First-principles data

non-crystalline In-Ga oxide of metal composition In:Ga = 1:1, In atom (bonded to 6 O at 2.06 to 2.42 Å), defect-free, melt-quenched sample 5 | HSE06 on r2SCAN geometries (remark: such values missed their lab check, which had only other elements; a learned potential made the glass) | QCC C_Q for In-115: -103 MHz
As vacancy near the interface of Al₂O₃ on an As-terminated GaAs(001) surface, 3.6 Å into the GaAs from interface 1, the upper As-terminated (001) face of GaAs against Al2O3, at a site bonded to 4 Ga | TASK (remark: one site in one model; a metastable level in HSE06; includes a wider rearrangement of the stack; the defect moves or rebonds away from this site; the same calculation in HSE06 missed its lab check) | E(+1/0) − EV, with EV of GaAs: 0.40 eV
clean InAs(001) beta2(2x4), reaction Zn(CH3)2(g) → ZnCH3* + CH3* (dissociative adsorption; ZnCH3 goes to the As atom and CH3 to the In atom) at a threefold atom at the trench's edge and the dimer atom that it bears (bare In and bare As), 2.96 nm² supercell | RPBE//r2SCAN+rVV10 (remark: r2SCAN+rVV10 missed its lab check on barriers) | Ea from the adsorbed state: 0.10 eV | ETS relative to separated reactants: 0.44 eV | reverse barrier: 0.78 eV | energetic span δE, max(Ej − Ei) with state j after state i: 0.44 eV
atomic I adsorbed on Ru(0001) precovered with 1.9 chd per nm², 1.59 nm² cell, chd: 1,3-cyclohexadiene | optB88-vdW//rev-vdW-DF2 (remark: the same calculation in rev-vdW-DF2 missed its lab check on clean surfaces; the clean surface's cell may differ in width) | adsorption energy difference from the bare surface (positive if weaker): 0.03 eV